At the r²SCAN level, Ba2Zn6GaAl (C2/m) shows an average net Bader charge per Ba atom of 1.21 e, an average net Bader charge per Zn atom of -0.41 e, an average net Bader charge per Ga atom of -0.44 e and an average net Bader charge per Al atom of 0.52 e. According to r²SCAN, ScTiRh₆ (P4/mmm) has an electronic density of states at the Fermi level N(E_F) of 0.91 per eV per atom. According to r²SCAN, La2Ag4Al5 (Immm) has a ⟨V_Bader⟩(La) of 23.2 Å3, a ⟨V_Bader⟩(Ag) of 24.9 Å3 and a ⟨V_Bader⟩(Al) of 17.5 Å3. At the r2SCAN with spin–orbit coupling level, RbBa₂AcF₈ (I-4m2) shows a r²SCAN energy gap with spin-orbit interaction of 7.18 eV. According to r²SCAN, SrCaAgSi₃ (Fmmm) has an ε_2^inter(3 eV) of 14 and an ε_2^inter(5 eV) of 7.6. According to r²SCAN, Ti₈C₄O₃N (R-3m) has a Ti 3d partial density of states at the Fermi level per eV per Ti atom of 0.65, a C 2p partial density of states at the Fermi level per eV per C atom of 0.065, an O 2p partial density of states at the Fermi level per eV per O atom of 0.092 and a N 2p partial density of states at the Fermi level per eV per N atom of 0.11. At the r²SCAN level, La₂Pt₃AlSn₄ (P-4m2) shows a volume-normalised absorption cross-section of a small spherical particle in water over 400–700 nm of 15 μm²/μm³ and a volume-normalised absorption cross-section of a small spherical particle in water over 700–1350 nm of 6.9 μm²/μm³. According to r²SCAN, HgBeS₂ (P-4m2) has a rate of change of the band gap with pressure of 28.5 meV/GPa, a computed slope of E_g versus the natural logarithm of volume of -2.13 eV, a computed slope of the minimum direct gap vs. ln(V/V_0) of -2.13 eV and a bulk modulus (K) of 74.9 GPa.